Computed values

According to r2SCAN+rVV10, dichlorobis(cyclopentadienyl)hafnium adsorbed on a full inhibitor layer of (dimethylamino)trimethylsilane (bound by SiMe3(NMe2) → SiC5H14N* + ½ H2; 1.9 per nm²) on bare Ru(0001) surface (1.57 nm² surface unit cell) has a shortest H(molecule)–H(inhibitor) distance of 2.16 Å, a height of the precursor's Hf relative to the undisturbed layer's topmost non-H atom of 2.8 Å and an adsorbate net charge from Bader analysis of -0.01 e.